DFT results

r2SCAN shifted to the HSE06 gap gives alumina in P21/m a refractive index at 589 nm (at 36° from c) of 1.64, a refractive index at 589 nm (at 48° from a) of 1.66 and a refractive index at 589 nm (along b) of 1.67. Experimentally, Al2O3 (α, R-3c) has a refractive index of 1.769 (in the basal plane).

r2SCAN+rVV10 shifted to the HSE06 gap predicts that Ba2MnTe3 in Cmcm has a refractive index at 589 nm (along a) of 2.74, a refractive index at 589 nm (along b) of 2.64 and a refractive index at 589 nm (along c) of 2.72.

r2SCAN shifted to the HSE06 gap gives Li3YS3 in R-3 a refractive index at 589 nm (across c) of 2.18 and a refractive index at 589 nm (along c) of 2.21.

r2SCAN+rVV10 shifted to the HSE06 gap predicts that NaCaHoBr6 in P-31c has a refractive index at 589 nm (across c) of 1.84 and a refractive index at 589 nm (along c) of 1.82.

r2SCAN+rVV10 shifted to the HSE06 gap predicts that KUI2Br8 in P-1 has a refractive index at 589 nm (at 34° from c) of 1.97, a refractive index at 589 nm (at 27° from a) of 2.03 and a refractive index at 589 nm (at 39° from b) of 2.88.

r2SCAN+rVV10 shifted to the HSE06 gap gives InGa2Br8 in C2/m a refractive index at 589 nm (along b) of 1.94, a refractive index at 589 nm (at 17° from a) of 1.97 and a refractive index at 589 nm (at 22° from c) of 2.14.

r2SCAN shifted to the HSE06 gap with spin–orbit coupling predicts that Cs2TlZrOF5 in I4mm has a refractive index at 589 nm (across c) of 1.65 and a refractive index at 589 nm (along c) of 1.77.

r2SCAN shifted to the HSE06 gap gives boron subphosphide in R-3m a refractive index at 589 nm (across c) of 2.72 and a refractive index at 589 nm (along c) of 2.77. Measurements on it find a refractive index of 2.8 (at 589 nm, in the basal plane, 300 K).

r2SCAN+rVV10 shifted to the HSE06 gap predicts that Tl3YPu2Te6 in C2/m has a refractive index at 589 nm (at 31° from c) of 3.17, a refractive index at 589 nm (along b) of 3.35 and a refractive index at 589 nm (at 13° from a) of 3.41.

r2SCAN shifted to the HSE06 gap predicts that CsRhF6 in R-3 has a refractive index at 589 nm (across c) of 2.19 and a refractive index at 589 nm (along c) of 2.01.

r2SCAN shifted to the HSE06 gap predicts that RhTaO4 in P2/c has a refractive index at 589 nm (along b) of 2.62, a refractive index at 589 nm (at 20° from a) of 2.65 and a refractive index at 589 nm (at 21° from c) of 2.70.

r2SCAN+rVV10 shifted to the HSE06 gap predicts that Rb2MgTiS4 in I-4 has a refractive index at 589 nm (across c) of 2.21 and a refractive index at 589 nm (along c) of 2.08.

r2SCAN shifted to the HSE06 gap gives NaLiCa2F6 in R3 a refractive index at 589 nm (across c) of 1.41 and a refractive index at 589 nm (along c) of 1.40.

r2SCAN+U shifted to the HSE06 gap predicts that La2CuCoO6 in P21/c has a refractive index at 589 nm (nearly perpendicular to the ab plane) of 3.91, a refractive index at 589 nm (along b) of 4.50 and a refractive index at 589 nm (at 7° from a) of 4.55.

r2SCAN+rVV10 shifted to the HSE06 gap predicts that Cs3RbMg2Br8 in P-3m1 has a refractive index at 589 nm (across c) of 1.65 and a refractive index at 589 nm (along c) of 1.68.

r2SCAN+U shifted to the HSE06 gap predicts that La2NiO4 in P42/ncm has a refractive index at 589 nm (across c) of 2.17 and a refractive index at 589 nm (along c) of 2.23.

r2SCAN+rVV10 shifted to the HSE06 gap gives Rb2UTaS6 in R-3m a refractive index at 589 nm (across c) of 3.18 and a refractive index at 589 nm (along c) of 3.73.

r2SCAN+U shifted to the HSE06 gap gives nickel metavanadate in C2/m a refractive index at 589 nm (nearly perpendicular to the ab plane) of 2.33, a refractive index at 589 nm (along b) of 2.39 and a refractive index at 589 nm (at 4° from a) of 2.63.

r2SCAN shifted to the HSE06 gap gives Li3Tb2YS6 in C2/m a refractive index at 589 nm (perpendicular to the ab plane) of 2.36, a refractive index at 589 nm (along a) of 2.48 and a refractive index at 589 nm (along b) of 2.48.

r2SCAN+rVV10 shifted to the HSE06 gap gives C13H11N3O2 in Cc a refractive index at 589 nm (at 28° from c) of 1.58, a refractive index at 589 nm (along b) of 3.15 and a refractive index at 589 nm (at 21° from a) of 3.72.

r2SCAN shifted to the HSE06 gap predicts that KNa2NpO5 in Immm has a refractive index at 589 nm (along a) of 1.89, a refractive index at 589 nm (along b) of 1.92 and a refractive index at 589 nm (along c) of 1.94.

r2SCAN+U+rVV10 shifted to the HSE06 gap predicts that AuTiF6 in C2/m has a refractive index at 589 nm (at 41° from a) of 1.70, a refractive index at 589 nm (at 19° from c) of 1.86 and a refractive index at 589 nm (along b) of 1.87.

r2SCAN shifted to the HSE06 gap gives CsBiUO6 in Imma a refractive index at 589 nm (along a) of 2.33, a refractive index at 589 nm (along b) of 2.16 and a refractive index at 589 nm (along c) of 2.21.

r2SCAN shifted to the HSE06 gap predicts that CsRbCO3 in C2/c has a refractive index at 589 nm (nearly perpendicular to the ab plane) of 1.54, a refractive index at 589 nm (at 9° from a) of 1.64 and a refractive index at 589 nm (along b) of 1.64.

r2SCAN+rVV10 shifted to the HSE06 gap predicts that C4H7N9 in P21/c has a refractive index at 589 nm (at 18° from c) of 1.49, a refractive index at 589 nm (along b) of 1.87 and a refractive index at 589 nm (at 19° from a) of 1.87.

r2SCAN+rVV10 shifted to the HSE06 gap gives C4H5N2O3P in P21/c a refractive index at 589 nm (at 17° from c) of 1.51, a refractive index at 589 nm (along b) of 1.77 and a refractive index at 589 nm (at 17° from a) of 1.83.

r2SCAN shifted to the HSE06 gap gives BaTaH7 in P21 a refractive index at 589 nm (at 24° from a) of 2.18, a refractive index at 589 nm (at 46° from c) of 2.33 and a refractive index at 589 nm (along b) of 2.75.

r2SCAN shifted to the HSE06 gap predicts that NaAuUS3 in Cmcm has a refractive index at 589 nm (along a) of 2.50, a refractive index at 589 nm (along b) of 2.28 and a refractive index at 589 nm (along c) of 2.77.

r2SCAN shifted to the HSE06 gap gives NaSb3F10 in P63 a refractive index at 589 nm (across c) of 1.66 and a refractive index at 589 nm (along c) of 1.59.

r2SCAN+U shifted to the HSE06 gap gives Ce2NCl2F in Ibam a refractive index at 589 nm (along a) of 2.01, a refractive index at 589 nm (along b) of 2.02 and a refractive index at 589 nm (along c) of 2.08.

r2SCAN+U+rVV10 shifted to the HSE06 gap gives CrCl2F in Immm a refractive index at 589 nm (along a) of 2.12, a refractive index at 589 nm (along b) of 1.72 and a refractive index at 589 nm (along c) of 2.01.

r2SCAN shifted to the HSE06 gap gives Ba2Ga6O11 in Pnnm a refractive index at 589 nm (along a) of 1.83, a refractive index at 589 nm (along b) of 1.84 and a refractive index at 589 nm (along c) of 1.84.